Q: What does r2SCAN give for a neutral vacancy on the Al sublattice in Ti2Al [I4/mmm, No. 139] (27-atom simulation cell)?
A: The electronic DOS in a window of about ±0.4 eV centered on the Fermi energy is 0.732 states/eV per atom.